Calculated properties

| Compound | Case | Method | Remark | Shortest N-Ti bond length between adsorbate and surface [Å] |
|---|---|---|---|---|
| adsorbed NH2 on the NH-terminated TiN(111) surface, with NH groups occupying all of the next N positions | coverage 1.08 per nm², intact | vdW-DF2 | an idealized termination; at best metastable, as a reacted form is lower in r2SCAN+rVV10; a bond of the surface opens | 1.95 |